Formula; Symmetry; Method; Shear modulus μ [GPa]; E-modulus [GPa]
CaPdZn; No. 62; r2SCAN; 25; 67